CdBrI, sheet, +0.8% biaxial strain in its plane
functional: DFT (PBEsol)
remark: doubtful
conduction band minimum below the vacuum level: 3.93 eV

GaTe, 2D sheet, +1.5% in-plane biaxial strain
functional: HSE06@PBE
conduction band minimum below the vacuum level: 3.54 eV

YCl3, 2D sheet, keeping the InCl3 lattice
functional: DFT (PBEsol)
conduction band minimum below the vacuum level: 3.69 eV

WMoS4, sheet, +0.5% biaxial strain in its plane
functional: DFT (PBEsol)
conduction band minimum below the vacuum level: 4.24 eV

AsSbSTe2, 2D sheet, +1.5% in-plane biaxial strain
functional: HSE06@PBE
remark: doubtful: the k-points may have missed a band edge, or a crossing of bands
conduction band minimum below the vacuum level: 4.74 eV

In4TeSe2S, 2D sheet
functional: DFT (r2SCAN)
remark: doubtful
conduction band minimum below the vacuum level: 4.00 eV

CdPb3O4, 2D sheet, +1.6% in-plane biaxial strain
functional: DFT (PBEsol)
remark: doubtful
conduction band minimum below the vacuum level: 2.55 eV

MgCdCl4, sheet, +4% uniaxial strain in its plane, at right angles to a shortest lattice vector
functional: DFT (r2SCAN)
conduction band minimum below the vacuum level: 3.31 eV

HfSnSe2S2, 2D sheet
functional: hybrid DFT (HSE06)
remark: doubtful
conduction band minimum below the vacuum level: 6.23 eV

GeSnSe4, 2D sheet, +1.6% in-plane biaxial strain
functional: DFT (LDA)
conduction band minimum below the vacuum level: 5.78 eV

WS2, sheet, +1.2% biaxial strain in its plane
functional: DFT (LDA)
conduction band minimum below the vacuum level: 4.16 eV

SnGeS2Se2, 2D sheet
functional: DFT (r2SCAN)
conduction band minimum below the vacuum level: 5.61 eV

MnBi2Te4, 2D sheet
functional: DFT (PBEsol)
conduction band minimum below the vacuum level: 4.17 eV

SnS2, 2D sheet, +0.8% uniaxial strain along the shortest lattice vector
functional: DFT (PBEsol)
conduction band minimum below the vacuum level: 5.27 eV

WMoTe4, 2D sheet, +1% in-plane biaxial strain
functional: DFT (PBEsol)
conduction band minimum below the vacuum level: 3.76 eV

HfPtS2Se2, 2D sheet, +0.8% in-plane biaxial strain
functional: DFT (LDA)
remark: doubtful
conduction band minimum below the vacuum level: 5.44 eV